Formula	Space group	System	Functional	Result
Ni2Cu7Sn3	P3m1	at 5 GPa	r2SCAN	relative volume change -3.183 %
monoclinic ordered ZrTaSi0.25Ge0.75	Pm, monoclinic	lattice parameters set to Zr4Mo4SiGe3 values	r2SCAN	calculated E_gap 0.0 eV